Within BEEF-vdW on rescaled rev-vdW-DF2 geometries, outward H diffusion at Pt(111) (H coverage 14.8 nm⁻² (7 per cell), least strongly bound atom, lowest-energy site at depth 2.15–4.3 Å → lowest-energy subsurface site at depth ≤ 2.15 Å, others stay on the surface) (remark: not checked against measurements) is found to have an overall barrier (without zero-point energy) of 0.06 eV.
Within r2SCAN-D4//ωB97X-D3(BJ), dissociative electron attachment to gas-phase PCl₂(SH) yielding Cl⁻ and PCl(SH) (remark: not checked against measurements) is found to have a thermochemical threshold energy at 0 K of -0.37 eV.
rock-salt AlN doped with 50 at.% Er (cation basis) (zero external stress, random alloy modelled by one Al₂₄Er₂₄N₄₈ SQS) was studied in HSE06 on r2SCAN+rVV10 geometries (remark: the same calculation in r2SCAN+rVV10 missed its lab check), where its energy relative to the wurtzite phase equals 225.6 meV per formula unit.
Within ωB97X-D3(BJ), gaseous B(NH3) (name: ammineboron) (remark: the neutral has a lower form) is found to have a B-N distance of 1.723 Å.
Within PBEsol ΔSCF on r2SCAN+rVV10 geometries, a surface O atom (bonded to Ru, and to 2 Si of the adsorbate; 1.0 Å above the adsorbate-free surface's top heavy atom) beside reacted trisilylamine (split into H4NSi3 (on O and Ru) and 5 × H (on Ru)) on (2×2)-O/Ru(0001) (0.25 ML, hcp hollow) (adsorbed at a surface density of 0.99 × 10¹⁴ per cm²) (remark: its lab check passed, but had no case like this; other products may be lower) is found to have a core-level O 1s binding energy (from the Fermi level, calibrated to one measured line) of 531.33 eV.
the reaction SiFN(CH3)2* → SiN(CH3)2* + F* on Si-terminated C49-TiSi2(021) (axes a < c < b) was studied in optB88-vdW//rev-vdW-DF2 (remark: not checked against measurements), where its reaction energy (each species adsorbed separately) equals -0.03 eV.
Within ωB97M-V/SMD//B3LYP-D4, the first activated complex formed when an aqueous OH⁻ ion breaks the silicon–germanium bond of the SiGe model compound SiH(GeH₃)(SiH₃)-GeH₃ (3 further explicit waters, etchant at 1 mol/L, direct path with no adduct; at this point: Si-O forms, Si-Ge breaks and H transfer) is found to have a Si-Ge Wiberg bond order (bond to the leaving group) of 0.90, an intrinsic atomic orbital charge on the central Si of 0.22 e, an intrinsic atomic orbital charge on the leaving Ge of 0.13 e and a Si-O Wiberg bond order (forming bond) of 0.11.
H₂S adsorbate on the Ti-terminated face of bare TiN(111) (undissociated, 1.08 molecules/nm²) was studied in rev-vdW-DF2 (remark: at best metastable, as a reacted form is lower in r2SCAN+rVV10), where its shortest bond from adsorbate S to surface Ti equals 2.45 Å.
Within HSE06 on r2SCAN+rVV10 geometries, a substrate-free Hf₀.₅Zr₀.₅O₂ film 6 cation layers thick, cut parallel to the (001) plane of the tetragonal P42/nmc crystal (3.6 x 3.6 x 5.2 Å reference cell for hkl, interleaved Hf and Zr planes, top and bottom surfaces each with 2 NH₃ adsorbed per 26 Å² cell) (remark: not checked against measurements; it may have no barrier to the lower form; sensitive to the arrangement of H; only metastable; the k-mesh can miss a band edge) is found to have an ionisation energy (mean of both faces) of 5.04 eV.
[MoO₂(C₆H₅O₂)₂] in aqueous solution (distorted octahedral, singlet, ligand bound by 2 phenolic O and 2 phenolic OH, protonated at coordinated phenolic O ×2; ligand, in any protonation state: catecholate) was studied in B3LYP-D4/C-PCM with no outer waters, where its O-H bond length of the most positive H equals 0.972 Å, its zero-point energy equals 535.4 kJ/mol and its coordination number of Mo equals 6.
Within transition-state theory on r2SCAN+rVV10, the reaction Ru(EtCp)2 → C14H17Ru* + H* (by C-H scission, and then H2O leaves to the gas; Ru(EtCp)2 = bis(ethylcyclopentadienyl)ruthenium) at a full inhibitor layer of (dimethylamino)trimethylsilane (bound by SiMe3(NMe2) + H* → SiC3H9* + C2H7N; 2.8 per nm²), less one molecule per cell, on Cu₂O(100) with 5.6 bridging OH/nm² (model of native copper oxide) (10 Pa gas pressure, 1.43 nm² cell) (remark: not checked against measurements; from a constrained structure, not a true saddle; the highest top is that of the by-product's leaving; the true top may be higher; with estimated vibrations) is found to have a Arrhenius activation energy of the reaction from the adsorbed state (250 °C) of 1.60 eV, a log10 of the prefactor of the reaction from the adsorbed state in s⁻¹ (250 °C) of 12.9, a log10 of the rate constant of the reaction from the adsorbed state in s⁻¹ (250 °C) of -2.5 and a log10 of the reaction probability per collision (250 °C) of -13.5.
The reaction Ru(tmm)(CO)3 → RuC7H6O3* (in which its C bonds to the surface's O; Ru(tmm)(CO)3 = tricarbonyl(trimethylenemethane)ruthenium) on hydroxylated (1̄11) surface of monoclinic ZrO₂, with 4.5 bridging OH groups per nm² (10 Pa gas pressure, 1.33 nm² cell) was studied in transition-state theory on rev-vdW-DF2//r2SCAN+rVV10 (remark: this method missed its lab check on sticking probabilities; with estimated vibrations), where its log10 of the rate constant of the reaction from the adsorbed state in s⁻¹ (250 °C) equals 5.5.
Within r²SCAN, a pair made of antisite C on the Si sublattice and a F substitutional on C (C_Si–F_C) in 4H-SiC (4H polytype, charge +3, Cs symmetry, atom: the defect's F, with 3 Si as neighbours) is found to have a single-atom (Einstein) wavenumber (stiffest axis, with all other atoms held) of 307 cm-1, a single-atom (Einstein) wavenumber (middle axis, with all other atoms held) of 243 cm-1 and a single-atom (Einstein) wavenumber (softest axis, with all other atoms held) of 231 cm-1.
Lu,Ta-codoped polar orthorhombic HfO₂ (Pca2₁) with 3.12% Lu and 3.12% Ta on the cation sites (zero external stress, random alloy modelled by one Hf₃₀LuTaO₆₄ SQS) was studied in r2SCAN+rVV10, where its volume per cation site equals 33.14 Å³ and its mean polar displacement of the anions from their fluorite sites equals 0.286 Å.
A Ga atom (bonded to 4 O; 2.32 Å from the defect) at an O vacancy (charge +2; the missing O was bonded to 1 In and 2 Ga; nearest metals In at 2.1 Å, Ga at 2.3 Å, Ga at 2.5 Å, Ga at 2.6 Å and Ga at 3.5 Å) in amorphous In-Ga-Zn-O (In:Ga:Zn = 2:3:1) was studied in r²SCAN (remark: such values missed their lab check; a learned potential made the glass; the sign means little, as η is near 1), where its quadrupole coupling C_Q of ⁷¹Ga equals 16.3 MHz and its field-gradient asymmetry η equals 0.91.
Within PBEsol on rescaled r2SCAN geometries, an unsupported (110) film with a thickness of 1.81 nm, made of MoSi₂ (I4/mmm, tetragonal) (8 atomic layers thick, top surface covered by an ordered nitrogen overlayer at 5.6 atoms nm⁻², T = 300 K, current ∥ [11̄0]) (remark: not checked against measurements) is found to have a ballistic conductance per width (Fermi level shifted by -0.2 eV) of 3.58 G₀/nm, a ballistic conductance per width (Fermi level shifted by -0.1 eV) of 3.94 G₀/nm, a ballistic conductance per width (Fermi level shifted by +0.1 eV) of 6.19 G₀/nm and a ballistic conductance per width (Fermi level shifted by +0.2 eV) of 6.15 G₀/nm.
Within RPBE, a 2-atom Pt cluster on Al(111) (unreacted with the surface) (remark: the same calculation in r2SCAN+rVV10 missed its lab check) is found to have an energy of the heaped or upright form less the flat-lying form of 3.32 eV.
the elementary step acac* + O* → CH₃C(O)CHC(CH₂)O* + OH* on the (111) surface of rhodium (acac: acetylacetonate) was studied in harmonic transition-state theory on r2SCAN+rVV10//rev-vdW-DF2 (remark: the same calculation in rev-vdW-DF2 missed its lab check on barriers; the slab's lower magnetic state isn't used), where its log10 of the forward rate constant in s⁻¹ (200 °C, per site at unit coverages) equals 3.3, its log10 of the forward rate constant in s⁻¹ (300 °C, per site at unit coverages) equals 5.1, its log10 of the forward rate constant in s⁻¹ (400 °C, per site at unit coverages) equals 6.4 and its log10 of the backward rate constant in s⁻¹ (300 °C, per site at unit coverages) equals 3.2.
Within r2SCAN+rVV10, a full inhibitor layer of ethanol (bound by EtOH → C2H5O* + ½ H2) on bare Mo(110) (1.54 nm² cell, 5.9 molecules per nm²) is found to have a mean length of the O-Mo bonds to the surface of 2.21 Å, a mean Bader charge of a molecule's largest adsorbed fragment of -0.69 e and a change in the cell's dipole moment from the uninhibited surface (positive if its positive end points outward) of 2.04 e Å.
Within RPA@PBEsol//r2SCAN+rVV10, acetic acid adsorbed on amorphous SiO2 with 4.1 OH per nm² (coverage 0.69 per nm², intact) (remark: the same calculation in CCSD(T)-corrected RPA+rSE missed its lab check; one small patch, and a learned potential made the glass; the surface is metastable, as it has a lower form) is found to have an adsorption energy (negative if bound) of -0.88 eV.
Within LC-ωPBE-D3(BJ)/SMD//B3LYP-D4, the oxidation of Ge(SiH₃)₂(OH)–SiH₃ (SiGe model cluster) at the Ge–Si bond by CH3COOOH(aq) (microsolvated by 3 additional H2O, c(etchant) = 1 mol/L, oxidation in multiple steps) (remark: this method missed its lab check; the vibrations don't confirm a saddle) is found to have a Gibbs energy of the first transition state relative to the separated reactants (Si-O forms, 25 °C) of 73.3 kJ/mol.
the (314̄3) twin boundary in hcp Os was studied in GGA-PBEsol (remark: the same calculation in r2SCAN missed its lab check), where its grain boundary energy equals 2.755 J/m².
Within DD-PBE0, oxygen vacancy in amorphous indium–gallium–zinc oxide (In:Ga:Zn atomic ratio 1:1:2) (sample mean) (remark: a learned potential made the glass; not checked against measurements) is found to have a long-range migration barrier from the deepest site (charge +2) of 1.36 eV.
Within transition-state theory on HSE06-D3(BJ)//r2SCAN+rVV10, the reaction O-H* + AlMe3 → O-AlMe2* + CH4 (first ligand exchange) on Si(100)-(2×1) with one Si–OH and one Si–H on every dimer (same-side OH ordering along the row) (cell area 1.18 nm²) (remark: r2SCAN+rVV10 missed its lab check on barriers) is found to have a log10 of the rate constant of crossing the barrier in s⁻¹ (from the adsorbed state, 100 °C) of 6.4, a log10 of the rate constant of crossing the barrier in s⁻¹ (from the adsorbed state, 200 °C) of 8.1, a log10 of the rate constant of crossing the barrier in s⁻¹ (from the adsorbed state, 300 °C) of 9.2 and a log10 of the rate constant of crossing the barrier in s⁻¹ (from the adsorbed state, 400 °C) of 10.0.
Within ωB97M-V//ωB97X-D3(BJ), gaseous Sn(vinyl)4 (name: tetravinyltin) (remark: not checked against measurements) is found to have a vertical ionization energy of 9.41 eV and an adiabatic ionization energy of 8.58 eV.
Within r2SCAN+rVV10, the reaction O-H* + HfCl4 → O-HfCl3* + HCl at a full inhibitor layer of acetylacetone (enol) (bound by Hacac + OH* → C5H7O2* + H2O; 3.3 per nm²) on a-HfO₂ with a surface OH coverage of 6.7 per nm² (surface cell area 1.19 nm²) (remark: not checked against measurements; one patch of a glass that a learned potential made) is found to have a reaction energy (from the separated reactants to the adsorbed products) of -0.60 eV and a reaction energy (from the separated reactants to the separated products) of -0.09 eV.
O-site Cl in amorphous Ga-Zn mixed oxide ([Ga]:[Zn] = 2:1) (O site originally coordinated by three Ga atoms at 1.84, 1.86 and 1.87 Å) was studied in DD-PBE0 (remark: a learned potential made the glass; not checked against measurements; one site in one model; the ion has left its site, so it's more like an interstitial near a neutral vacancy), where its transition level below conduction band (+1/-1) equals 1.08 eV.
aqueous [Fe(C3H5NO2S)(H2O)3]⁺ (octahedral, sextet, ligand bound by 1 amine N, 1 carboxyl O and 1 thiol S; ligand, in any protonation state: L-cysteinate) was studied in ωB97M-V/SMD//B3LYP-D4 with no outer waters (remark: a ligand is largely a radical, so the oxidation state is only formal), where its Wiberg bond order from Fe to the ligand's carboxyl O equals 0.28, its Wiberg bond order from Fe to the ligand's amine N equals 0.26, its Wiberg bond order from Fe to the ligand's thiol S equals 0.81, its lowest Wiberg bond order from Fe to water equals 0.15 and its highest Wiberg bond order from Fe to water equals 0.19.
the reaction cyclo[CH2CH2CH2CH2CH]* → cyclo[CH2CH2CH2CHCH]* + H* on Si-terminated NiSi2(111) was studied in r2SCAN+rVV10//rev-vdW-DF2 (remark: not checked against measurements), where its reaction energy (each species adsorbed separately) equals 0.35 eV.
the isolated neutral O–Na diatomic system (different orbitals for different spins, lowest state found) was studied in scalar-relativistic r2SCAN, where its expectation value of S² (0.3 Å apart) equals 0.80, its expectation value of S² (0.35 Å apart) equals 0.81, its expectation value of S² (0.4 Å apart) equals 1.40, its expectation value of S² (0.45 Å apart) equals 0.78, its expectation value of S² (0.5 Å apart) equals 0.75 and its expectation value of S² (0.6 Å apart) equals 0.75.
Within TASK on r2SCAN+rVV10 geometries, the Ru/o-Hf₀.₅Zr₀.₅O₂/Ru stack in short circuit ((001)-oriented Pca2_1 film, (0001)-oriented metal) (t_FE = 8 cation layers, ordered cations, hcp-Ru strained to the FE lattice, abrupt monodomain model, P vs. cubic fluorite) (remark: not checked against measurements; the electrode is strained by up to 5.9%) is found to have an out-of-plane electric field in the film (negative if it opposes the polarization) of 1.6 MV/cm.
Within scalar-relativistic Hartree-Fock, an isolated pair of neutral Mg and W atoms (lowest electronic state found, classical scattering by the repulsive part of the potential, by centre-of-mass energy) (remark: not checked against measurements) is found to have a momentum-transfer cross section (at 100 eV) of 3.94 Å², a momentum-transfer cross section (at 300 eV) of 2.28 Å², a momentum-transfer cross section (at 1000 eV) of 1.15 Å² and a momentum-transfer cross section (at 3000 eV) of 0.579 Å².